DFT results

| Formula | Symmetry | Functional | Permittivity at 633 nm (ε1) | Permittivity at 633 nm (ε2) |
|---|---|---|---|---|
| Sn$_3$Pt$_5$Ba | Cmcm | r2SCAN meta-GGA | -2.7 | 17 |
| Rh$_2$MnO$_6$ | P4$_2$/mnm | r2SCAN+U | 8.8 | 9.0 |
| SrNbO3 | R-3c | r2SCAN meta-GGA | -1.4 | 0.43 |
| Au$_4$Mg$_3$Ge | R$\bar{3}$m | r2SCAN meta-GGA | -24 | 31 |
| Al$_2$AuIr$_2$CoTi$_2$ | P$\bar{4}$m2 | r2SCAN meta-GGA | 7.3 | 17 |
| BiAuPd$_6$Ba$_2$ | R$\bar{3}$ | r2SCAN meta-GGA | -0.64 | 15 |
| Al$_5$Ni$_3$ | C2/c | r2SCAN meta-GGA | -3.1 | 28 |
| LaPd2Sb | R-3m | r2SCAN meta-GGA | -2.3 | 8.3 |
| Pd$_6$As | P4/mmm | r2SCAN meta-GGA | -6.0 | 18 |
| Cu$_8$Sc$_3$La | P3m1 | r2SCAN meta-GGA | -7.7 | 16 |
| AlAuCuTi | F$\bar{4}$3m | r2SCAN meta-GGA | 1.6 | 12 |
| InIr$_2$Sc$_6$ | Immm | r2SCAN meta-GGA | -2.1 | 18 |
| Zr2RhGa3 | Cm | r2SCAN meta-GGA | 4.0 | 18 |
| Ga$_9$Pt$_2$Er$_3$ | Immm | r2SCAN meta-GGA | 4.1 | 25 |
| Al$_3$RhZr$_3$Si$_2$ | P$\bar{6}$2m | r2SCAN meta-GGA | 2.2 | 25 |
| Pt$_2$PdNb | Pmmn | r2SCAN meta-GGA | 12 | 31 |
| GaHf$_2$Si | P2$_1$/m | r2SCAN meta-GGA | 7.0 | 19 |
| In$_2$Ag$_{10}$Ba | Fmmm | r2SCAN meta-GGA | -19 | 11 |
| TlLiRbSe$_2$ | C2/m | r2SCAN+rVV10 | 4.1 | 1.0 |
| Ru$_2$VMg | P4/mmm | r2SCAN meta-GGA | 5.4 | 34 |
| Bi$_5$MoZr$_{10}$ | I422 | r2SCAN meta-GGA | 2.3 | 19 |
| Ga$_2$MgSr | Pnma | r2SCAN meta-GGA | 2.9 | 16 |
| Sc5Pd4Zn | P4/mmm | r2SCAN meta-GGA | -5.1 | 6.8 |
| Al$_5$Ag$_3$Y$_2$ | Ibam | r2SCAN meta-GGA | 0.61 | 15 |
| NiCa$_2$Si | R3m | r2SCAN+rVV10 | -4.5 | 8.4 |
| Rh$_2$La$_2$Sb | Immm | r2SCAN meta-GGA | 9.9 | 18 |
| Pd$_4$Sc$_3$Ca | R$\bar{3}$m | r2SCAN meta-GGA | -5.8 | 7.2 |
| Sn$_2$Sr | Fd$\bar{3}$m | r2SCAN meta-GGA | -13 | 7.0 |
| Au$_{12}$Pt$_5$Ba$_2$ | R$\bar{3}$m | r2SCAN meta-GGA | -2.0 | 18 |
| Ti$_4$Sb$_3$ | I$\bar{4}$3d | r2SCAN meta-GGA | 2.4 | 15 |
| Zn$_6$RuLa$_2$ | C2/m | r2SCAN meta-GGA | -3.0 | 21 |
| Ru$_3$ScB$_4$ | Cmcm | r2SCAN meta-GGA | 18 | 23 |